Calculations on the ligand transfer F* + BBr3 → Br* + BFBr2, which hands Br to the added Al atom (originally bonded to 5 F) on alpha-AlF₃ (011̄2) slab with one surplus AlF₃ formula unit on the surface (simulation cell with a 1.92 nm² cross-section parallel to the surface) with transition-state theory on ωB97M-V//r2SCAN+rVV10 (remark: r2SCAN+rVV10 missed its lab check on barriers; the barrier may be largely the molecule's release from another site) yield a log10 of the rate in s⁻¹ at which a free site reacts over the barrier with the gas at 1 Torr, 150 °C of -1.6, a log10 of the rate in s⁻¹ at which a free site reacts over the barrier with the gas at 1 Torr, 250 °C of -1.3, a log10 of the rate in s⁻¹ at which a free site reacts over the barrier with the gas at 1 Torr, 350 °C of -1.0, a log10 of the rate coefficient in s⁻¹ for crossing the activation barrier from the adsorbed state, 150 °C of 2.2, a log10 of the rate coefficient in s⁻¹ for crossing the activation barrier from the adsorbed state, 250 °C of 4.0 and a log10 of the rate coefficient in s⁻¹ for crossing the activation barrier from the adsorbed state, 350 °C of 5.3.
With transition-state theory on RPBE//r2SCAN+rVV10, we obtain for the reaction O-SiH2(NEt2)* + H → O-SiH2(NEtCHMe)* + H2 (hydrogen abstraction by a radical; following O-H* + SiH2(NEt2)2 → O-SiH2(NEt2)* + HNEt2; the grafted Si is bonded to one O of the surface) on low-cristobalite SiO₂(101) carrying 4.9 single (Q³) SiOH groups per 100 Å² (calculated in a cell of 1.63 square nanometers) (remark: not checked against measurements) a decadic logarithm of the rate of passage over the barrier (s⁻¹ per empty site) starting from gas at 1 Torr and 100 °C of 5.2, a decadic logarithm of the rate of passage over the barrier (s⁻¹ per empty site) starting from gas at 1 Torr and 200 °C of 5.2, a decadic logarithm of the rate of passage over the barrier (s⁻¹ per empty site) starting from gas at 1 Torr and 300 °C of 5.2 and a decadic logarithm of the rate of passage over the barrier (s⁻¹ per empty site) starting from gas at 1 Torr and 400 °C of 5.2.
Calculations on the etch step (*Ge)(*GeF)(*Si)SiF + HF(g) → (*GeF)(*Si)SiF2 + *GeH (HF breaking the Si-Ge back bond) on Si₀.₅Ge₀.₅(100)-(2×1):F (one F per dimer atom) (scission of the 2.39 Å bond at the Si center initially coordinated by one F (1.59 Å), one Si (2.35 Å) and two Ge (2.39, 2.47 Å), 1.22 nm² cell) with transition-state theory on HSE06-D3(BJ)//r2SCAN+rVV10 with a ωB97M-V cluster correction (remark: r2SCAN+rVV10 missed its lab check on barriers; one random arrangement of the alloy) yield a log base 10 of the number of barrier crossings per second per open site from the gas at 25 °C and 1 Torr of -16.6, a log base 10 of the number of barrier crossings per second per open site from the gas at 250 °C and 1 Torr of -8.2, a log base 10 of the number of barrier crossings per second per open site from the gas at 600 °C and 1 Torr of -3.6, a log₁₀[k(25 °C)/s⁻¹] for reaction from the adsorbed complex of -14.4, a log₁₀[k(250 °C)/s⁻¹] for reaction from the adsorbed complex of -2.9 and a log₁₀[k(600 °C)/s⁻¹] for reaction from the adsorbed complex of 3.3.
Calculations on the reaction GeCl4(g) → GeCl3* + Cl* (dissociative adsorption) at two bonded surface atoms (bare Si and bare Si) on hydrogen-passivated silicon (110) surface outside the reaction site (cell cross-section 1.25 nm² parallel to the surface) with transition-state theory on r2SCAN+rVV10 (remark: this method missed its lab check on barriers) yield a decadic logarithm of the rate per available site in 1/s, from the gas phase over the barrier, at 1 Torr and 400 °C of 3.0, a decadic logarithm of the rate per available site in 1/s, from the gas phase over the barrier, at 1 Torr and 600 °C of 2.8, a decadic logarithm of the rate per available site in 1/s, from the gas phase over the barrier, at 1 Torr and 800 °C of 2.6, a decadic logarithm of the rate per available site in 1/s, from the gas phase over the barrier, at 1 Torr and 1000 °C of 2.6, a lg(k/s⁻¹), adsorbed state → TS, at 400 °C of 11.5 and a lg(k/s⁻¹), adsorbed state → TS, at 600 °C of 11.7.
Calculations on the etch step (*N)2(*NH)Si(NH2) + H2O(g) → (*N)(*NH)Si(NH2)(OH) + *NH (H2O breaking the Si-N back bond (to *N)) on (0001) surface of β-Si₃N₄ with 6.0 NH₂ nm⁻² and 6.0 NH nm⁻² (simulation cell with a 1.50 nm² cross-section parallel to the surface) with transition-state theory on r2SCAN+rVV10 (remark: this method missed its lab check on barriers; the saddle may be that of another motion) yield a log10 of the rate in s⁻¹ at which a free site reacts over the barrier with the gas at 1 Torr, 25 °C of -29.4, a log10 of the rate in s⁻¹ at which a free site reacts over the barrier with the gas at 1 Torr, 250 °C of -16.3, a log10 of the rate in s⁻¹ at which a free site reacts over the barrier with the gas at 1 Torr, 600 °C of -9.3, a log10 of the rate coefficient in s⁻¹ for crossing the activation barrier from the adsorbed state, 25 °C of -26.0, a log10 of the rate coefficient in s⁻¹ for crossing the activation barrier from the adsorbed state, 250 °C of -10.0 and a log10 of the rate coefficient in s⁻¹ for crossing the activation barrier from the adsorbed state, 600 °C of -1.6.
Calculations on the reaction AsH3(g) → AsH2* + H* (dissociative adsorption) at the two atoms of one dimer (bare Ge and bare Ge) on otherwise H-covered Ge(001)-2×1 (2.56 nm² cell) with transition-state theory on RPBE//r2SCAN+rVV10 (remark: r2SCAN+rVV10 missed its lab check on barriers) yield a decadic logarithm of the rate per available site in 1/s, from the gas phase over the barrier, at 1 Torr and 300 °C of -1.9, a decadic logarithm of the rate per available site in 1/s, from the gas phase over the barrier, at 1 Torr and 400 °C of -1.2, a decadic logarithm of the rate per available site in 1/s, from the gas phase over the barrier, at 1 Torr and 500 °C of -0.7 and a lg(k/s⁻¹), adsorbed state → TS, at 300 °C of 7.1.
Calculations on the reaction NH3(g) → NH2* + H* (dissociative adsorption; NH2 goes to the Ga atom and H to the N atom) at two bonded surface atoms (bare Ga and bare N) on bare GaN(112̄0) surface (cell cross-section 1.14 nm² parallel to the surface) with transition-state theory on rev-vdW-DF2//r2SCAN+rVV10 (remark: r2SCAN+rVV10 missed its lab check on barriers) yield a decadic logarithm of the rate per available site in 1/s, from the gas phase over the barrier, at 1 Torr and 700 °C of 3.7, a decadic logarithm of the rate per available site in 1/s, from the gas phase over the barrier, at 1 Torr and 900 °C of 3.6, a decadic logarithm of the rate per available site in 1/s, from the gas phase over the barrier, at 1 Torr and 1100 °C of 3.5, a lg(k/s⁻¹), adsorbed state → TS, at 700 °C of 6.9, a lg(k/s⁻¹), adsorbed state → TS, at 900 °C of 8.0 and a lg(k/s⁻¹), adsorbed state → TS, at 1100 °C of 8.8.
Calculations on the reaction C2H4(g) → C2H4* (addition to dangling bonds; one C atom bonds to each site) at two neighbouring top atoms (bare C and bare C) on 4H-SiC(0001̄), otherwise H-terminated (cell cross-section 0.98 nm² parallel to the surface) with transition-state theory on rev-vdW-DF2//r2SCAN+rVV10 (remark: r2SCAN+rVV10 missed its lab check on barriers; a spin crossing wasn't calculated; its electronic state is in doubt) yield a decadic logarithm of the rate per available site in 1/s, from the gas phase over the barrier, at 1 Torr and 1100 °C of 3.2, a decadic logarithm of the rate per available site in 1/s, from the gas phase over the barrier, at 1 Torr and 1350 °C of 3.2 and a decadic logarithm of the rate per available site in 1/s, from the gas phase over the barrier, at 1 Torr and 1600 °C of 3.2.
With transition-state theory on HSE06-D3(BJ)//r2SCAN+rVV10, we obtain for the ligand transfer F* + HI → I* + HF, which hands I to a top Zn atom (originally bonded to 4 F and 1 O) on F-terminated wurtzite ZnO(101̄0) with 11.9 F/nm² (simulation cell with a 1.34 nm² cross-section parallel to the surface) (remark: r2SCAN+rVV10 missed its lab check on barriers; the surface is metastable, as it has a lower form) a log10 of the rate in s⁻¹ at which a free site reacts over the barrier with the gas at 1 Torr, 250 °C of 4.6, a log10 of the rate in s⁻¹ at which a free site reacts over the barrier with the gas at 1 Torr, 350 °C of 4.2, a log10 of the rate coefficient in s⁻¹ for crossing the activation barrier from the adsorbed state, 150 °C of 11.3, a log10 of the rate coefficient in s⁻¹ for crossing the activation barrier from the adsorbed state, 250 °C of 11.4 and a log10 of the rate coefficient in s⁻¹ for crossing the activation barrier from the adsorbed state, 350 °C of 11.5.
With transition-state theory on HSE06-D3(BJ)//r2SCAN+rVV10, we obtain for the ligand transfer F* + Hhfac → hfac* + HF, which hands hfac to a top Zr atom (originally bonded to 5 F and 3 O) on fluorinated (1̄11) facet of m-ZrO₂ carrying 18.0 F per square nanometre (simulation cell with a 1.33 nm² cross-section parallel to the surface) (remark: r2SCAN+rVV10 missed its lab check on barriers; a lower path may exist; the starting site has a lower form; the surface is metastable, as it has a lower form) a log10 of the rate in s⁻¹ at which a free site reacts over the barrier with the gas at 1 Torr, 150 °C of -6.9, a log10 of the rate in s⁻¹ at which a free site reacts over the barrier with the gas at 1 Torr, 250 °C of -5.7, a log10 of the rate in s⁻¹ at which a free site reacts over the barrier with the gas at 1 Torr, 350 °C of -4.8, a log10 of the rate coefficient in s⁻¹ for crossing the activation barrier from the adsorbed state, 150 °C of -1.0, a log10 of the rate coefficient in s⁻¹ for crossing the activation barrier from the adsorbed state, 250 °C of 1.6 and a log10 of the rate coefficient in s⁻¹ for crossing the activation barrier from the adsorbed state, 350 °C of 3.4.
Calculations on the reaction GeH4(g) → GeH3* + H* (dissociative adsorption; GeH3 goes to the Ge atom and H to the Si atom) at the two atoms of one dimer (bare Si and bare Ge) on clean Si₀.₇₅Ge₀.₂₅(001)-(2×1) strained to Si (−1.0%) (cell cross-section 2.36 nm² parallel to the surface) with transition-state theory on r2SCAN+rVV10 (remark: this method missed its lab check on barriers; one random arrangement of the alloy; other bonds change too) yield a decadic logarithm of the rate per available site in 1/s, from the gas phase over the barrier, at 1 Torr and 400 °C of 3.3, a decadic logarithm of the rate per available site in 1/s, from the gas phase over the barrier, at 1 Torr and 600 °C of 3.3, a decadic logarithm of the rate per available site in 1/s, from the gas phase over the barrier, at 1 Torr and 800 °C of 3.4, a decadic logarithm of the rate per available site in 1/s, from the gas phase over the barrier, at 1 Torr and 1000 °C of 3.5, a lg(k/s⁻¹), adsorbed state → TS, at 400 °C of 9.6 and a lg(k/s⁻¹), adsorbed state → TS, at 600 °C of 10.3.